We ran DFT-r2SCAN on Ga3P2Sb in I-4m2 ((001) plane strained biaxially by +0.8%) (remark: doubtful: the differences between the cells may be largely numerical noise or rounding) and found that its lowest optical-branch frequency at the BZ center (negative for an imaginary mode) is 68.12 cm-1. We ran LAK on Sc2BaSnO6 in R3 (at the lattice parameters of Sc2PbSnO6) and found that its theoretical Eg is 3.94 eV. We ran DFT-r2SCAN on Pd4Se in P-421c (-3% biaxial strain in the (001) plane) (remark: without LO-TO splitting) and found that its highest Γ-point phonon frequency is 232 cm-1. When PtMn in Pm-3m is calculated with r2SCAN+SOC (remark: not the ground state), the net magnetic moment μ is 2.29 μB per atom. When Ca4CdTe5 in I4/mmm is calculated with DFT-PBEsol (remark: without LO-TO splitting), the highest Γ-point phonon frequency is 186 cm-1. When Al7NAs6 in R3 is calculated with DFT-PBEsol, the elastic stiffness c13 is 43.79 GPa, the elastic stiffness c33 is 163.7 GPa, the elastic stiffness c44 is 38.53 GPa, the polycrystalline Poisson's ratio ν (Hill average) is 0.275, the Vickers hardness (empirical model) is 6.595 GPa and the isotropic aggregate VP is 6.089 km/s. When ScAlO3 in R3c is calculated with r2SCAN+D3(BJ), the theoretical Eg is 5.27 eV. When SrCu4P2 in R-3m (on the lattice of BaCu4P2) is calculated with MACE-MPA-0 (machine-learned potential), the lowest optical-branch frequency at the BZ center (negative for an imaginary mode) is 66.53 cm-1. When Mg2ZnO3 in P4/nmm is calculated with DFT-PBEsol, the formation energy from the elements is -2.34 eV per atom. When TiV4W in F-43m (+2% biaxial strain in the (001) plane) is calculated with DFT-PBEsol, the mean density of states in a window of roughly ±0.2 eV centred on EF is 1.489 states/eV per atom, the energy difference ΔE with respect to the unstrained lattice is 7.583 meV per atom and the mean in-plane stress σ∥ (positive = tensile) is 4.386 GPa. We ran DFT-PBEsol on Li3Cu in Pmm2 and found that its mean density of states in a window of roughly ±0.2 eV centred on EF is 0.400 states/eV per atom, its average vF is 7.050 10⁵ m/s, its direction-averaged Drude plasma frequency is 6.381 eV and its product of resistivity and electron mean free path, averaged over directions is 9.514 10⁻¹⁶ Ω m². When AgRhS2 in R-3m is calculated with SevenNet-l3i5 (machine-learned potential), the formation energy from the elements is -0.32 eV per atom. When MgAgAlTe3 in Cm is calculated with BLYP+SOC (remark: doubtful: it includes the strain energy of another functional's geometry), the formation energy from the elements is -0.65 eV per atom. When Hf5Pt3 in P-4m2 (+3% uniaxial strain along [001], other dimensions held) is calculated with DFT-r2SCAN, the mean density of states in a window of roughly ±0.2 eV centred on EF is 0.683 states/eV per atom, the energy difference ΔE with respect to the unstrained lattice is 16.33 meV per atom and the uniaxial stress (tension positive) is 8.795 GPa. We ran HISS on ScPt2Zn3 in P6/mmm ((0001) plane strained biaxially by +0.5%) and found that its mean density of states in a window of roughly ±0.2 eV centred on EF is 0.483 states/eV per atom, its energy difference ΔE with respect to the unstrained lattice is 0.452 meV per atom and its mean in-plane stress σ∥ (positive = tensile) is 1.025 GPa. When Hf2ScN in P6_3/mmc (at the lattice parameters of Hf2InN) is calculated with DFT-PBEsol, the mean density of states in a window of roughly ±0.2 eV centred on EF is 0.906 states/eV per atom.